monoclinic Ba2LaC3O9F in P21/m, No. 11 by r²SCAN (remark: without LO-TO splitting) => top optical phonon 1507 cm⁻¹
rhombohedral perovskite praseodymium aluminate by r²SCAN (remark: without LO-TO splitting) => top optical phonon 770 cm⁻¹
tetragonal Mn5Si2 in P41212, No. 92 by r²SCAN (remark: without LO-TO splitting) => top optical phonon 428 cm⁻¹
monoclinic C4H7CuNO5 in P21/c, No. 14 by r2SCAN+rVV10 (remark: without LO-TO splitting) => top optical phonon 3457 cm⁻¹
orthorhombic Na4AsO5H in Pnma, No. 62 by r²SCAN (remark: without LO-TO splitting) => top optical phonon 3775 cm⁻¹
hexagonal molybdenum dinitride in P-6m2, No. 187 by r²SCAN (remark: without LO-TO splitting) => top optical phonon 1085 cm⁻¹
rhombohedral ABBF in R3, No. 146 by r2SCAN+rVV10 (remark: without LO-TO splitting) => top optical phonon 3552 cm⁻¹
tetragonal Nb2CrO6 in P42/mnm, No. 136 by r2SCAN+U (remark: without LO-TO splitting) => top optical phonon 748 cm⁻¹
CuZnGe2O6 in C2/c by r²SCAN (remark: has imaginary modes; without LO-TO splitting) => top optical phonon 820 cm⁻¹
rhombohedral C12H24INaO6 in R-3, No. 148 by r2SCAN+rVV10 (remark: without LO-TO splitting) => top optical phonon 3118 cm⁻¹
ZnIn2Te2Se2 in P1 by r2SCAN+rVV10 (remark: without LO-TO splitting) => top optical phonon 207 cm⁻¹
orthorhombic Sn2Al2Ca2O9 in Pbcn, No. 60 by r²SCAN (remark: without LO-TO splitting) => top optical phonon 894 cm⁻¹
orthorhombic Mg3CaO4 in Cmmm, No. 65 by r²SCAN (remark: without LO-TO splitting) => top optical phonon 592 cm⁻¹
Zn3MnS4 in P3m1 by r²SCAN (remark: without LO-TO splitting) => top optical phonon 341 cm⁻¹
rhombohedral Au3AgS2 in R-3m, No. 166 by r2SCAN+rVV10 (remark: has imaginary modes; without LO-TO splitting) => top optical phonon 394 cm⁻¹
monoclinic SnZnCu2Te2Se2 in C2, No. 5 by r2SCAN+rVV10 (remark: without LO-TO splitting) => top optical phonon 217 cm⁻¹
layered perovskite rubidium tetrafluoromanganate(II) by r2SCAN+U (remark: without LO-TO splitting) => top optical phonon 391 cm⁻¹
Y2SiO4S in Pbcm by r²SCAN (remark: without LO-TO splitting) => top optical phonon 994 cm⁻¹
CaFe4(PO4)4 in P1 by r2SCAN+U (remark: without LO-TO splitting) => top optical phonon 1162 cm⁻¹
hexagonal Sn2Hf in P6222, No. 180 by r²SCAN (remark: without LO-TO splitting) => top optical phonon 172 cm⁻¹
monoclinic In5S5Cl in P21/m, No. 11 by r²SCAN (remark: without LO-TO splitting) => top optical phonon 334 cm⁻¹
tetragonal HZO in I41/a, No. 88 by r²SCAN (remark: without LO-TO splitting) => top optical phonon 712 cm⁻¹
tetragonal W2ZnCuSr4O12 in P4/m, No. 83 by r²SCAN (remark: without LO-TO splitting) => top optical phonon 846 cm⁻¹
monoclinic UCa2K3Te6 in C2/m, No. 12 by r2SCAN+rVV10 (remark: without LO-TO splitting) => top optical phonon 182 cm⁻¹
Ti(SO4)2 in R3 by r²SCAN (remark: without LO-TO splitting) => top optical phonon 1406 cm⁻¹
perovskite VHoO3 by r2SCAN+U (remark: without LO-TO splitting) => top optical phonon 701 cm⁻¹
tetragonal MnSr2TeO6 in I4/m, No. 87 by r2SCAN+U (remark: has imaginary modes; without LO-TO splitting) => top optical phonon 686 cm⁻¹
cubic Ta2ZnN4 in Fd-3m, No. 227 by r²SCAN (remark: has imaginary modes; without LO-TO splitting) => top optical phonon 758 cm⁻¹
orthorhombic BeCdS2 in Pna21, No. 33 by r²SCAN (remark: without LO-TO splitting) => top optical phonon 556 cm⁻¹
tetragonal MgCuF4 in I4/mcm, No. 140 by r²SCAN (remark: has imaginary modes; without LO-TO splitting) => top optical phonon 550 cm⁻¹
orthorhombic GaEu3O6 in Cmc21, No. 36 by r²SCAN (remark: without LO-TO splitting) => top optical phonon 649 cm⁻¹
spherocobaltite (cobalt(II) carbonate) by r2SCAN+U (remark: without LO-TO splitting) => top optical phonon 1411 cm⁻¹